Simulation summary

the first intermediate in the aqueous cleavage of the Ge-O bond of Ge(OH)3-OSiH3 (a cluster model of SiGe's oxide) by HF, 4 further explicit waters, etchant at 1 mol/L, associative path; at this point: adduct by B3LYP-D4/C-PCM -> Ge-O distance (bond to the leaving group) 1.869 Å, Ge-F distance (new bond) 1.899 Å, angle between the new bond and the bond to the leaving group 178 degrees
the first intermediate in the aqueous cleavage of the Ge-O bond of Ge(OH)3-OSiH3 (a cluster model of SiGe's oxide) by water, 4 further explicit waters, in pure water, associative path; at this point: adduct by B3LYP-D4/C-PCM -> Ge-O distance (bond to the leaving group) 1.822 Å
INT2 for Ge–O bond cleavage in Ge(OGeH3)(OH)2-OGeH3 (GeO2 cluster model) by aqueous HF2⁻, 3 further explicit waters, etchant at 1 mol/L, associative path; at this point: adduct by B3LYP-D4/C-PCM -> Ge-O distance (bond to the leaving group) 2.016 Å, Ge-F distance (new bond) 1.839 Å, angle between the new bond and the bond to the leaving group 179 degrees